Calculated properties

With r2SCAN+rVV10, we obtain for K₃LiAu₂P₂ (space group #12) a frequency of the softest optical mode at the Brillouin-zone center of 48 cm^-1 and a max. Gamma-point phonon frequency (incl. LO/TO splitting) of 528 cm^-1.
With r2SCAN+rVV10, we obtain for matlockite-type bismuthyl iodide a frequency of the softest optical mode at the Brillouin-zone center of 46 cm^-1 and a max. Gamma-point phonon frequency (incl. LO/TO splitting) of 497 cm^-1.
With r2SCAN+rVV10, we obtain for RbNaZnTe2 (space group Cmc21) a frequency of the softest optical mode at the Brillouin-zone center of 29 cm^-1 and a max. Gamma-point phonon frequency (incl. LO/TO splitting) of 248 cm^-1.
With r2SCAN+rVV10, we obtain for In₂(CN₂)₃ (space group #12) a frequency of the softest optical mode at the Brillouin-zone center of 115 cm^-1 and a max. Gamma-point phonon frequency (incl. LO/TO splitting) of 2262 cm^-1.
With r2SCAN+rVV10, we obtain for NaGe₃P₃ (space group #26) a frequency of the softest optical mode at the Brillouin-zone center of 47 cm^-1 and a max. Gamma-point phonon frequency (incl. LO/TO splitting) of 403 cm^-1.
With r2SCAN+rVV10, we obtain for LiClO₂ (lithium chlorite) (space group #12) a frequency of the softest optical mode at the Brillouin-zone center of 88 cm^-1 and a max. Gamma-point phonon frequency (incl. LO/TO splitting) of 946 cm^-1.
With r2SCAN+rVV10, we obtain for CaGeP₂S₆ (space group #7) a frequency of the softest optical mode at the Brillouin-zone center of 57 cm^-1, a max. Gamma-point phonon frequency (incl. LO/TO splitting) of 638 cm^-1 and a mean polar phonon frequency of 99 cm^-1.
With r2SCAN+D4, we obtain for CuSc(CN₂)₂ (space group #166) a frequency of the softest optical mode at the Brillouin-zone center of 19 cm^-1 and a max. Gamma-point phonon frequency (incl. LO/TO splitting) of 2333 cm^-1.
Calculations on Li₂HgSe₂ (space group #12) with r2SCAN+rVV10 yield a frequency of the softest optical mode at the Brillouin-zone center of 49 cm^-1 and a max. Gamma-point phonon frequency (incl. LO/TO splitting) of 391 cm^-1.
Calculations on AgAlGe (space group #40) with DFT (r2SCAN) yield a frequency of the softest optical mode at the Brillouin-zone center of 38 cm^-1 and a maximum zone-center phonon frequency without the nonanalytic correction of 202 cm^-1.
With r2SCAN+rVV10, we obtain for AgSbS₂ (silver antimony disulfide) (space group #36) a frequency of the softest optical mode at the Brillouin-zone center of 37 cm^-1 and a max. Gamma-point phonon frequency (incl. LO/TO splitting) of 315 cm^-1.
With r2SCAN+rVV10, we obtain for Na₃Pb₂Cl₇ (space group #12) a frequency of the softest optical mode at the Brillouin-zone center of -47 cm^-1 and a max. Gamma-point phonon frequency (incl. LO/TO splitting) of 263 cm^-1.
Calculations on LaBi₃S₆ (space group #11) with r2SCAN+rVV10 yield a frequency of the softest optical mode at the Brillouin-zone center of 17 cm^-1, a max. Gamma-point phonon frequency (incl. LO/TO splitting) of 309 cm^-1 and a mean polar phonon frequency of 55 cm^-1.
With r2SCAN+rVV10, we obtain for rucklidgeite (PbBi₂Te₄) a frequency of the softest optical mode at the Brillouin-zone center of 29 cm^-1, a max. Gamma-point phonon frequency (incl. LO/TO splitting) of 143 cm^-1 and a mean polar phonon frequency of 60 cm^-1.
Calculations on ZrNF (space group R-3m) with r2SCAN+D4 yield a frequency of the softest optical mode at the Brillouin-zone center of 161 cm^-1, a max. Gamma-point phonon frequency (incl. LO/TO splitting) of 747 cm^-1 and a minimum eigenvalue of the static dielectric tensor of 16.24.
With r2SCAN+rVV10, we obtain for KGe₅As₅P₂ (space group #14) a frequency of the softest optical mode at the Brillouin-zone center of 6 cm^-1 and a max. Gamma-point phonon frequency (incl. LO/TO splitting) of 370 cm^-1.